Calculated properties

HSE06 with spin–orbit coupling predicts that Ge/Ge0.9375Sn0.0625 on Si0.1875Ge0.8125(110) has a CBM of the second layer relative to the first layer of -0.115 eV, a VBM of the first layer relative to the second layer of -0.139 eV, a calculated band gap Eg of the first layer of 0.662 eV and a calculated band gap Eg of the second layer of 0.408 eV. r2SCAN+rVV10 predicts that the Cs2TeBr6(111)/GaAs(111)B interface has a work per unit area to separate the interface into two free surfaces of 0.269 J/m², a shortest interfacial contact distance of 2.36 Å and an interfacial dipole of 0.441 eV. r2SCAN+rVV10 with HSE06 band edges predicts that PbTe(110) deposited on tetragonal ZrO2(101), fit 3 has a VBM of the film relative to the substrate of 3.38 eV and a CBM of the film relative to the substrate of -1.93 eV. r2SCAN+rVV10 gives F-43m GaN(110) on I4/mmm BaO2(001) a work per unit area to separate the interface into two free surfaces of 0.719 J/m², a shortest interfacial contact distance of 1.93 Å and an interfacial dipole of 1.97 eV. r2SCAN+rVV10 gives the LuMg(100)/CrN(100) interface (remark: this method failed a lab check: work of separation) a work per unit area to separate the interface into two free surfaces of 2.75 J/m². HSE06 with spin–orbit coupling gives the interface of InGaAs (87.5% In) with In0.3125Al0.6875As0.5Sb0.5, strained to InAs (001) a CBM of the second layer relative to the first layer of 1.12 eV, a VBM of the first layer relative to the second layer of -0.0560 eV, a calculated band gap Eg of the first layer of 0.256 eV and a calculated band gap Eg of the second layer of 1.32 eV. r2SCAN+rVV10 with HSE06 band edges predicts that P-3m1 CaZn2P2(0001) on C2/m As2Te3(100), fit 2 has a VBM of the film relative to the substrate of 0.378 eV and a CBM of the film relative to the substrate of 1.21 eV. r2SCAN+rVV10 with HSE06 band edges predicts that I4/mmm Ba2ZrS4(001) on Fd-3m C(100) has a VBM of the film relative to the substrate of -0.574 eV and a CBM of the film relative to the substrate of -4.52 eV. r2SCAN meta-GGA predicts that CuSn2Sb3 in Cc, No. 9 has a magnetic moment of 0.00 μ_B/atom. r2SCAN+rVV10 gives the KYS2(10-14)/BaSnO3(100) interface a work per unit area to separate the interface into two free surfaces of 2.05 J/m², a shortest interfacial contact distance of 2.43 Å and an interfacial dipole of 0.281 eV. r2SCAN+rVV10 with HSE06 band edges predicts that TeO2(101) deposited on SeO2(100) has a VBM of the film relative to the substrate of 2.31 eV and a CBM of the film relative to the substrate of 1.42 eV. r2SCAN+rVV10 with HSE06 band edges predicts that the NbP(103)/Ag2ZnSiS4(010) contact (remark: this method failed a lab check: a barrier's change between two metals on one substrate) has a Schottky barrier Φn of 1.40 eV and a Schottky barrier Φp of 1.58 eV. r2SCAN meta-GGA predicts that the (103) surface of UNiAs2 in P4/nmm, No. 129 has a surface energy γ of 1.17 J/m². r2SCAN+rVV10 gives CaLaI5 in Cmcm, No. 63 a G of 9 GPa and an elastic modulus (E) of 22 GPa. r2SCAN+rVV10 predicts that the Sn(110)/ErMg(110) interface, fit 2 has a work per unit area to separate the interface into two free surfaces of 2.21 J/m², a shortest interfacial contact distance of 2.92 Å and a work function of the film minus that of the substrate of 0.743 eV. r2SCAN meta-GGA predicts that the interface between copper and tantalum has an interface energy of 0.609 J/m² and a separation work per unit interface area of 3.53 J/m².